DFT results

According to PBEsol, the (100) surface of WPtAu in P4/nmm (5.5 Å film) has a γ_surf of 2.08 J m⁻².

According to r2SCAN+SOC, orthorhombic Ti3MoIr in Cmcm, No. 63 has a computed band gap of 0.00 eV.

At the EV93 level, Cs2CuMnCl6 in I4/mmm shows a total magnetic moment per atom of 0.40 μB/atom.

At the vdW-DF3-opt2 level, the (110) surface of tetragonal TiRhCu in I4mm, No. 107 (film 4.4 angstroms in thickness) shows an electron work function of 4.68 eV.